First-principles data

According to r²SCAN+U, CaVF₄ (space group I4₁md, no. 109) has a minimum V–F interatomic distance of 2.07 angstrom and a minimum Ca–F interatomic distance of 2.20 angstrom.
At the r²SCAN shifted to the HSE06 gap + spin-orbit coupling level, Pb(NH₃)₂Cl₂ (space group C2/m, no. 12) shows a threshold energy for direct absorption of 1 per micrometer of 4.15 eV, a calculated absorption onset relative to the band gap of 0.34 eV, a threshold energy for direct absorption of 10 per micrometer of 4.34 eV, a 589 nm absorption coefficient due to k-conserving transitions of 0.00 per μm and a photovoltaic efficiency limit of a 0.5 μm film from direct optical transitions of 0.0 %.
According to r²SCAN+rVV10, CsIn2Bi2 (space group I4/mmm) has a density of states at the Fermi energy including spin-orbit interaction of 0.18 per eV per atom.
At the r²SCAN level, YSc₃Hf₂N₆ (space group C2/m, no. 12) shows a T_lum (film thickness 10 nm) of 95 %, a bandwidth of hyperbolic dispersion of 0.00 eV and an average interband contribution to Im(ε) in the 800–2500 nm range of 2.4.
According to r²SCAN+rVV10 shifted to the HSE06 gap, C7H5FO2 (space group P21/c) has a threshold energy for direct absorption of 1 per micrometer of 4.49 eV, a calculated absorption onset relative to the band gap of 0.12 eV, a threshold energy for direct absorption of 10 per micrometer of 4.51 eV, a 589 nm absorption coefficient due to k-conserving transitions of 0.00 per μm and a photovoltaic efficiency limit of a 0.5 μm film from direct optical transitions of 0.0 %.
According to HSE06, C₁₀H₁₈O₂ (space group P2₁, no. 4) has a calculated VBM–CBM gap of 5.43 eV.
As measured, Ru2Si3 (Pbcn) has a band gap of 1.1 eV (300 K). At the r²SCAN level, Ru₂Si₃ (space group Pbcn, no. 60) shows a calculated minimum direct energy gap of 0.66 eV.
At the r²SCAN level, Hf₃NiRh₂InAl₂ (space group Amm2, no. 38) shows an electric field gradient Vzz at In of 9.27 ×10²¹ V/m², a ηQ(In) of 0.55, an unsigned quadrupole coupling constant (QCC) of In of 173 MHz, a highest In NQR frequency of 28.1 MHz, an electric field gradient Vzz at Al of 0.96 ×10²¹ V/m² and a ηQ(Al) of 0.71.
At the r²SCAN level, Ga₁₂Al₆Ge (space group R-3, no. 148) shows a N(EF) of 0.36 per eV per atom.
At the r²SCAN+rVV10 shifted to the HSE06 gap level, Mg3ZnCl8 (space group R-3m) shows a n⊥c (λ = 589 nm) of 1.77 and a refractive index along the c axis at 589 nm of 1.74.
At the r²SCAN level, EuHP4O12 (space group P-1) shows an electric field gradient Vzz at H of 2.96 ×10²¹ V/m², a ηQ(H) of 0.11, an unsigned quadrupole coupling constant (QCC) of H of 0.205 MHz and a highest H NQR frequency of 0.159 MHz.
At the r²SCAN level, BaRhInSn (space group R3m) shows an unscreened plasma frequency of 4.27 eV, a vF,rms of 5.75 ×10⁵ m/s, a bulk resistivity × electron mean free path of 16.1 ×10⁻¹⁶ Ω m², a lowest Drude plasma frequency of 3.53 eV, an ωp,max of 4.59 eV and a ρλ product along the best axis of 14.5 ×10⁻¹⁶ Ω m².